At the DFT-PBE level, Bi3AlO6 (R3) (-3% biaxial strain in the (0001) plane) shows a total energy per atom referenced to zero strain of 14.72 meV/atom and a mean in-plane normal stress in the tension-positive convention of -4.849 GPa.
At the DFT (r2SCAN) level, Hf3TiN4 (Pm-3m, #221) shows an a-axis length of 4.460 Å, a density of 11.97 g/cm^3 and an average nearest-neighbour interatomic distance of 2.230 Å.
According to DFT (LDA), Hg2SeTe (R3m, #160) (under biaxial strain of +1% in the (10-10) plane) has a total energy per atom referenced to zero strain of 1.170 meV/atom and a mean in-plane normal stress in the tension-positive convention of 0.622 GPa.
At the DFT-PBEsol level, Mg2STe (P3m1) shows an elastic stiffness c33 of 64.73 GPa, an elastic stiffness c44 of 12.00 GPa, a Poisson's ratio (Voigt–Reuss–Hill average) of 0.358, a longitudinal sound speed in the polycrystalline material of 4.444 km s⁻¹, a polycrystalline transverse sound velocity of 2.092 km s⁻¹ and a θD from the mean sound velocity of 232.3 K.
At the DFT-PBEsol level, BaSrPb2O6 (Imm2, #44) shows a volume of 15.2 Å^3/atom.
According to HSEsol, Ba2GaTaO6 (Fm-3m) has a theoretical smallest valence-to-conduction band gap at the same k-point of 5.402 eV.
At the DFT (LDA) level, WMoIrAg (Pmm2, #25) (+1.6% [100] uniaxial strain, lateral dimensions fixed) shows a density of states N(E) averaged over approximately EF ± 0.2 eV of 0.688 states/eV per atom, a Fermi-surface average of vF of 3.912 10⁵ m/s and an axial stress under uniaxial loading (tensile positive) of 7.838 GPa.
In the lab, NbN (fcc, Fm-3m) shows a density of 8.47 g/cm³. At the DFT-PBE level, niobium nitride (P63mc, #186) shows a density of 6.704 g/cm^3, an average nearest-neighbour interatomic distance of 1.984 Å, an a-axis length of 3.189 Å, a lattice parameter c of 6.014 Å and a shortest interatomic distance involving Nb of 1.984 Å.
At the DFT-PBEsol level, GeBiSbS4 (I-4m2) (on the lattice of GeBiSbSe4) shows an average nearest-neighbour interatomic distance of 2.783 Å and an average first-shell bond length around the S site of 2.835 Å.
At the DFT (r2SCAN) level, In4AlP5 (R3m, #160) (constrained to the In4AlAs5 lattice) shows an average nearest-neighbour interatomic distance of 2.577 Å and an avg. NN distance at the P site (4 neighbors) of 2.609 Å.
According to DFT (LDA), a 2D form of platinum disulfide has an ionization potential of 6.53 eV.
At the DFT-PBEsol level, ZnRuP2 (R3m, #160) shows a theoretical energy gap of 0.00 eV.